{"compound": "Y3NbO7", "space_group": "C222_1", "method": "DFT-r2SCAN", "volume [Å³ per atom]": 13.3}
{"compound": "Heusler TiRu2Sn", "space_group": "Fm-3m", "method": "PET-MAD-S 1.6 (machine-learned potential)", "volume [Å³ per atom]": 15.3}
{"compound": "Zn3Se2Te", "space_group": "P63mc", "system": "(10-10) surface, 3.5 Å film", "method": "DFT-r2SCAN", "mean distance to the nearest neighbour [Å]": 2.408, "distance between the film's outermost nuclei [Å]": 2.279, "shortest distance between two atoms [Å]": 2.370}
{"compound": "HfZr2TiS4O4", "space_group": "C2", "method": "DFT-PBEsol", "remark": "doubtful", "mean electron effective mass [electron masses]": 0.54}
{"compound": "ScIrGa2", "space_group": "P2_1/m", "method": "DFT-r2SCAN", "shortest distance between two atoms [Å]": 2.536}
{"compound": "CaGa3Al(1 0 0)", "space_group": "I4mm", "system": "13.0 Å thin film", "method": "DFT-HSE06", "remark": "doubtful: it includes the strain energy of another functional's geometry", "surface energy [J/m²]": 0.70}
{"compound": "full-Heusler MnRu2Sb", "system": "scandium dopant on a manganese site (Sc_Mn), 1/8 substitution", "method": "DFT-HSE06", "density of states within about 0.4 eV of the Fermi level [states/eV per atom]": 0.305, "spin polarisation near the Fermi level [%]": 63.81, "net spin moment of the cell [μB]": 29.45, "largest spin moment on one atom [μB]": 4.143}
{"compound": "TiSiC2", "space_group": "R3m", "system": "hafnium dopant on a titanium site (Hf_Ti) (site 2 of 2), 1/8 substitution", "method": "DD-RSH-CAM", "computed widest gap near the Fermi level [eV]": 1.550, "computed gap between filled and empty levels [eV]": 1.550}
{"compound": "Ba2SeTe", "space_group": "R-3m", "method": "SevenNet-l3i5 (machine-learned potential)", "formation energy [eV per atom]": -1.94}
{"compound": "NbRhPtPd", "space_group": "I-4m2", "system": "neutral niobium on the palladium site (Nb_Pd), 32-atom simulation cell, with respect to the elemental phases", "method": "PET-OMat-S (machine-learned potential)", "formation energy [eV]": -0.11}
{"compound": "SrGaAlS4(1 0 0)", "space_group": "P4/nbm", "system": "11.0 Å thin film", "method": "PBEsol+D3(BJ)", "electron affinity [eV]": 3.64}
{"compound": "alpha-GeTe", "space_group": "R3m", "system": "beryllium dopant on a germanium site (Be_Ge), 1/16 substitution", "method": "DFT-r2SCAN", "substitution energy [eV]": -0.07}
{"compound": "Ni3Cu4", "space_group": "C2/m", "system": "(001) surface, 5.2 Å film", "method": "DFT-PBEsol", "surface energy [J/m²]": 2.25}
{"compound": "GaAl3As2Sb2(11-20)", "space_group": "P3m1", "system": "6.3 Å thin film", "method": "DFT-PBEsol", "surface energy [J/m²]": 0.59}
{"compound": "La2Ru2GeSi", "space_group": "P4mm", "method": "DFT-r2SCAN", "lattice constant a [Å]": 4.290, "lattice constant c [Å]": 7.134}
{"compound": "Ti6C3SO", "space_group": "C2", "method": "DFT-HSE06", "density of states within about 0.4 eV of the Fermi level [states/eV per atom]": 0.319, "energy of mixing from Ti6C3O2 and Ti6C3S2 in the C2/m structure [meV/atom]": 60.68}